Simulation summary

CoAlSi (Aea2, #41), (101) slab, non-spin-polarized / r²SCAN / surface energy 1.8 J/m2
Al4Zr3O12 (P4/nbm, #125), (110) slab / r²SCAN / surface energy 1.5 J/m2